Computed values

- amorphous indium gallium zinc oxide with an atomic ratio of In:Ga:Zn = 10:1:1, O atom (bonded to 2 In and 1 Ga; 2.78 Å from the defect) at an O vacancy holding two H (charge +2; as one H on metal and a hydroxyl; the missing O was bonded to 3 In and 1 Zn; nearest metals In at 1.9 Å, In at 2.3 Å, Zn at 2.6 Å, In at 2.8 Å and In at 3.4 Å): HSE06 on r2SCAN geometries (remark: such values missed their lab check; a learned potential made the glass) quadrupole coupling C_Q of ¹⁷O 4.13 MHz
- Ir (Fm-3m, #225), Sc_Ir at the unstable stacking fault along the 1/6[11-2] slip path on (111): RPBE on r2SCAN geometries (remark: not checked against measurements) segregation energy (on the site nearest the fault plane, negative if bound) -0.170 eV